Simulation summary

| Formula | Space group | System | Theory | Remark | Result | lab value |
|---|---|---|---|---|---|---|
| high tridymite (silicon dioxide) | - | -0.8% (10-10) biaxial strain | PBE+D3(BJ) | doubtful | hole effective mass (harmonic mean over directions) 1.794 m₀ | - |
| GeS | - | sheet, +1.2% biaxial strain in its plane | revPBE | - | hole effective mass (harmonic mean over directions) 0.741 m₀; E_strained − E_unstrained 1.014 meV per atom; mean in-plane stress (σxx + σyy)/2 (negative in compression) 0.388 N/m | - |
| phenacite-type germanium(IV) nitride | - | -1.2% (0001) biaxial strain | PW91 | - | hole effective mass (harmonic mean over directions) 1.903 m₀ | - |
| CaAl2HfO6 | Imm2 | - | AM05 | - | hole effective mass (harmonic mean over directions) 1.148 m₀ | - |
| YAlN2 | C2/m | - | r2SCAN meta-GGA | - | hole effective mass (harmonic mean over directions) 1.052 m₀ | - |
| LaYAl2O6 | I-42m | - | SCAN | doubtful | hole effective mass (harmonic mean over directions) 1.116 m₀ | - |
| MnZnBr4 | P2/m | - | rev-vdW-DF2 | doubtful | hole effective mass (harmonic mean over directions) 1.152 m₀ | - |
| PbCdS2 | P3m1 | - | DFT (PBE) | - | hole effective mass (harmonic mean over directions) 0.794 m₀ | - |
| GaAl7N8 | P3m1 | pressure: 3 GPa | DFT (PBE) | - | hole effective mass (harmonic mean over directions) 0.801 m₀ | - |
| CdZnSn2O6 | R3 | -1% (0001) biaxial strain | DFT (PBE) | - | hole effective mass (harmonic mean over directions) 2.367 m₀; E_strained − E_unstrained 2.555 meV per atom; average in-plane stress (σxx + σyy)/2 (tensile > 0) -3.069 GPa | - |
| MgLa2O4 | I4/mmm | +1.6% (001) biaxial strain, out-of-plane dimension fixed | DFT (PBE) | doubtful | hole effective mass (harmonic mean over directions) 1.957 m₀ | - |
| NaPF4 | Cmcm | - | r2SCAN meta-GGA | - | hole effective mass (harmonic mean over directions) 2.292 m₀ | - |
| Y2SnTiO6 | R32 | - | r2SCAN meta-GGA | - | hole effective mass (harmonic mean over directions) 2.384 m₀ | - |
| zinc-blende gallium(III) nitride | F-43m | - | PW91 | - | hole effective mass (harmonic mean over directions) 0.336 m₀ | GaN (P63mc): hole mass = 0.6 m_e (300 K) |
| Ga5AlP5As | Cm | +0.5% (001) biaxial strain | DFT-LDA | - | hole effective mass (harmonic mean over directions) 0.237 m₀; E_strained − E_unstrained 0.448 meV per atom; average in-plane stress (σxx + σyy)/2 (tensile > 0) 0.790 GPa | - |
| Ga2BAl3N6 | P31m | +2% (0001) biaxial strain | revPBE | - | hole effective mass (harmonic mean over directions) 0.637 m₀ | - |
| m-hafnia | - | +1.8% shear deformation between [001] and [010] | optB88-vdW | doubtful | hole effective mass (harmonic mean over directions) 2.235 m₀ | - |
| Ga4Al2P3As3 | P3m1 | under uniaxial strain of +1% in the [11-20] direction, other dimensions fixed | DFT (PBEsol) | - | hole effective mass (harmonic mean over directions) 0.220 m₀; E_strained − E_unstrained 0.853 meV per atom; uniaxial stress (tension positive) 1.395 GPa | - |
| CdZnS2 | P3m1 | - | PBEsol+D3 | - | hole effective mass (harmonic mean over directions) 0.394 m₀; Hill shear modulus 23.34 GPa; Young's modulus (Voigt–Reuss–Hill average) 63.62 GPa; stiffness matrix element C11 105.7 GPa; stiffness matrix element C12 61.87 GPa | - |
| MoSSe | P3m1 | - | PBE+D3(BJ) | - | hole effective mass (harmonic mean over directions) 0.827 m₀ | - |
| TiWO5 | Pmn2_1 | -0.75% (100) biaxial strain | DFT (PBE) | - | hole effective mass (harmonic mean over directions) 2.246 m₀; E_strained − E_unstrained 1.326 meV per atom; average in-plane stress (σxx + σyy)/2 (tensile > 0) -1.818 GPa | - |
| TiO2(B) | C2/m | - | DFT (PBEsol) | - | hole effective mass (harmonic mean over directions) 3.755 m₀ | TiO2 (anatase, I41/amd): hole mass = 0.8 m_e |
| Ta2NbVO10 | Pmm2 | - | DFT (PBEsol) | doubtful | hole effective mass (harmonic mean over directions) 2.421 m₀ | - |
| Y2GeSiO7 | Cm | - | r2SCAN meta-GGA | doubtful | hole effective mass (harmonic mean over directions) 3.106 m₀ | - |